Simulation summary

compound  space group  theory  remark  result
Zn6S2TeSe3  P1  PBEsol  -  hole effective mass (harmonic mean over directions) 0.281 m₀; energy of mixing ΔE_mix (reference states: Zn3SSe2 and Zn3STe2, both in space group Cc) 7.642 meV/atom
CsRb2K2LiBi2  R-3m  r²SCAN  doubtful  hole effective mass (harmonic mean over directions) 0.972 m₀
Sn2BO3Cl  P321  PBEsol  -  hole effective mass (harmonic mean over directions) 0.978 m₀
La2YLuO6  R3  OFR2  -  hole effective mass (harmonic mean over directions) 1.610 m₀; energy of mixing ΔE_mix (reference states: LaLuO3 and LaYO3, both in space group R-3) 0.264 meV/atom